Relaxed structures from a DFT study of Mo on W's site next to interstitial H in WS2 (P63/mmc); 2H polytype, at the measured lattice

They can include metastable forms, forms that only their symmetry keeps from distorting, and reference structures, such as a clean host or a free molecule. Many lattices were held, and may come from another functional. Learned potentials proposed many of the starting structures, and made any amorphous part.

A supercell with the defect (1 H, 1 Mo, 80 S and 39 W atoms, charge +1), relaxed in r2SCAN:
121
Lattice="6.306 -10.9223 0 3.153 0 12.323 -11.0355 -8.1917 0" pbc="T T T"
S -3.155 -18.204 1.514
S -4.732 -15.473 1.514
S -1.579 -15.473 1.514
S -6.308 -12.743 1.514
S -3.155 -12.743 1.514
S -0.002 -12.743 1.514
S 3.151 -12.742 1.514
S -7.885 -10.012 1.515
S -4.732 -10.012 1.514
S -1.578 -10.012 1.515
S 1.575 -10.012 1.514
S 4.728 -10.012 1.514
S -6.308 -7.282 1.514
S -3.155 -7.282 1.514
S -0.002 -7.282 1.514
S 3.151 -7.281 1.514
S -4.732 -4.55 1.514
S -1.578 -4.551 1.514
S 1.575 -4.551 1.514
S -0.002 -1.82 1.514
W -4.731 -17.293 3.081
W -1.578 -17.293 3.081
W -6.307 -14.563 3.08
W -3.155 -14.563 3.081
W -0.002 -14.563 3.08
W -7.884 -11.832 3.081
W -4.731 -11.833 3.08
W -1.578 -11.833 3.08
W 1.575 -11.832 3.08
W 4.728 -11.832 3.08
W -9.461 -9.101 3.081
W -6.308 -9.102 3.08
W -3.155 -9.102 3.08
W -0.001 -9.102 3.081
W 3.152 -9.102 3.08
W -4.731 -6.371 3.08
W -1.578 -6.371 3.08
W 1.575 -6.371 3.08
W -3.155 -3.64 3.08
W -0.001 -3.64 3.08
S -3.155 -18.203 4.647
S -4.731 -15.473 4.647
S -1.578 -15.473 4.647
S -6.307 -12.743 4.647
S -3.155 -12.743 4.647
S -0.002 -12.743 4.647
S 3.152 -12.742 4.647
S -7.884 -10.012 4.647
S -4.731 -10.012 4.646
S -1.578 -10.012 4.647
S 1.576 -10.012 4.646
S 4.728 -10.012 4.647
S -6.308 -7.281 4.646
S -3.155 -7.282 4.646
S -0.001 -7.281 4.647
S 3.152 -7.281 4.647
S -4.731 -4.551 4.647
S -1.578 -4.55 4.646
S 1.575 -4.551 4.647
S -0.002 -1.82 4.647
S -1.57 -17.295 7.674
S -3.143 -14.563 7.676
S 0.008 -14.564 7.677
S 3.155 -14.556 7.674
S -4.731 -11.84 7.673
S -1.572 -11.842 7.668
S 1.589 -11.836 7.673
S 4.739 -11.83 7.674
S -6.309 -9.104 7.673
S -3.176 -9.119 7.661
S 0.032 -9.122 7.662
S 3.169 -9.104 7.673
S 6.317 -9.101 7.673
S -4.732 -6.368 7.667
S 1.589 -6.369 7.668
S 4.737 -6.375 7.674
S -1.571 -6.342 7.661
S 0.007 -3.635 7.673
S 3.156 -3.643 7.675
S 1.582 -0.908 7.673
W -1.564 -15.474 9.242
W 1.581 -15.474 9.242
W -3.147 -12.74 9.242
Mo 0.008 -12.74 9.242
W 3.16 -12.738 9.242
W -4.742 -10.022 9.242
W -1.574 -10.048 9.242
W 1.602 -10.024 9.242
W 4.743 -10.011 9.242
W 7.89 -10.012 9.242
H -1.571 -8.194 9.242
W -6.3 -7.284 9.242
W -3.174 -7.267 9.242
W 0.033 -7.269 9.242
W 3.16 -7.284 9.242
W 6.315 -7.282 9.242
W 1.58 -4.552 9.242
W 4.731 -4.557 9.242
W -1.571 -4.534 9.242
W 0.008 -1.817 9.242
W 3.153 -1.821 9.242
S -1.569 -17.294 10.809
S -3.143 -14.563 10.808
S 0.008 -14.563 10.807
S 3.156 -14.556 10.81
S -4.73 -11.84 10.81
S -1.572 -11.841 10.815
S 1.59 -11.835 10.811
S 4.739 -11.83 10.81
S -6.309 -9.104 10.811
S -3.176 -9.119 10.823
S 0.033 -9.122 10.822
S 3.169 -9.103 10.811
S 6.318 -9.1 10.811
S -4.731 -6.368 10.817
S 1.59 -6.369 10.816
S 4.737 -6.375 10.81
S -1.57 -6.342 10.823
S 0.008 -3.634 10.811
S 3.156 -3.642 10.809
S 1.582 -0.908 10.811
